## PtF6 + HCOOH → Pt(HCOO)F5 + HF (gas-phase protonolysis)
ωB97X-D3(BJ) results
Pt-O bond length in the first product (bond formed by the reaction): 2.04 Å
Mayer bond order of the new Pt-O bond in the first product: 0.51
Hirshfeld charge of Pt in the first product: 0.90 e
newly formed H–F bond distance in product 2: 0.93 Å
Mayer bond index for the H-F bond formed in the second product: 0.97